Computed values

RPBE ΔSCF on r2SCAN+rVV10 geometries run on clean (0001) surface of cobalt, surface Co atom (bonded to H and 9 Co; level with the adsorbate-free surface's top heavy atom; one of 3 alike) beside reacted HCl (split into Cl (on Co) and H (on Co)), adsorbed at a surface density of 1.19 × 10¹⁴ per cm² (remark: other products may be lower; about the mean of a spin-split line) finished: core-level Co 2p3/2 binding-energy shift (relative to the substrate's own line) = -0.11 eV
RPBE ΔSCF on r2SCAN+rVV10 geometries run on bare CoSi2(111), ending in a Si-Co-Si trilayer, surface Co atom (bonded to 7 Si, and to Si of the adsorbate; 0.5 Å below the adsorbate-free surface's top heavy atom) beside intact adsorbed SiCl2, coverage 0.91 per nm² (remark: its lab check passed, but had no case like this) finished: core-level Co 2p3/2 binding-energy shift (relative to the substrate's own line) = -0.01 eV
PBEsol ΔSCF on r2SCAN+rVV10 geometries run on (0001) face of ruthenium with 25% of its hcp hollows filled by oxygen in a 2×2 superstructure, Co atom (bonded to 10 C) of intact adsorbed CoCp2, adsorbed at a surface density of 0.99 × 10¹⁴ per cm² (remark: not checked against measurements; less sure for a transition metal in a compound) finished: core-level Co 2p3/2 binding-energy shift (relative to Co bonded to 7 C in gaseous CoCp(CO)2, after adding the adsorbate-free surface's work function) = -1.64 eV
PBEsol ΔSCF on r2SCAN+rVV10 geometries run on pristine RuAl(110), Co atom (bonded to 5 C and Co, and to 2 Al and Ru of the surface) of intact adsorbed dicobalt hexacarbonyl tert-butylacetylene, adsorbed at a surface density of 1.00 × 10¹⁴ per cm² (remark: not checked against measurements; at best metastable, as a reacted form is lower; less sure for a transition metal in a compound) finished: core-level Co 2p3/2 binding-energy shift (relative to Co bonded to 5 C and Co in gaseous CCTBA, after adding the adsorbate-free surface's work function) = -2.92 eV